Compound	Space group	Functional	Remark	Magnetic moment [μB/atom]
SmPd6In	I4/mmm	r2SCAN	4f moments left out	0.00
CaLu2S4	Pnma	HSE06	-	0.00